First-principles data

## bulk AlF3 (R-3c), etch reaction AlF3(s) + HNMe2(g) → AlF2(NMe2)(g) + HF(g)
RPBE//r2SCAN+rVV10 results
remark: only r2SCAN+rVV10 has a lab check's verdict
overall reaction energy, normalised to the number of atoms removed: 2.73 eV